Computed values

2H-MoTe2:As (P63/mmc, [As] = 4.1×10²⁰ cm⁻³, 1.56% of Te sites), bulk layered crystal, periodic array of neutral dopants, at the undoped r2SCAN+rVV10 lattice, no spin-orbit coupling
functional: TASK on r2SCAN+rVV10 geometries
remark: not checked against measurements
rigid-band EV − EF of the undoped host at the same hole density: 0.113 eV
Fermi-level density of states N(EF) for the same number of holes in rigid host bands: 6.8e+21 per eV per cm³